Simulation summary

When Al2In2NPAs2 [Pmm2] is calculated with PET-OMAD-S (machine-learned potential), the energy of mixing from In4NPAs2 and Al4NPAs2 in the Pmm2 structure is 35.57 meV/atom.
When the (0001) surface of Ir2CoAl4 [R-3m] (19.9 Å film) is calculated with HSE, the density of states within about 0.2 eV of the Fermi level is 0.421 states/eV per atom.
When Au<sub>Co</sub> in Sc<sub>2</sub>Ru<sub>3</sub>Co [R-3m] (1 out of 4) is calculated with GGA-PBEsol, the substitution energy is -0.1 eV.
When P replacing S (P_S) (site 1 of 6) in WVS₃Se [P3m1, No. 156] (1 out of 18) is calculated with r2SCAN+D3(BJ)-ATM (remark: doubtful: it includes the strain energy of another functional's geometry), the substitution energy is 1.9 eV.